Compound, Space group, System, Theory, Remark, Density of states within about 0.2 eV of the Fermi energy [states/eV per atom]
PdAuSn8, C222, "(010) surface, 5.8 Å film", DFT-r2SCAN, doubtful, 0.164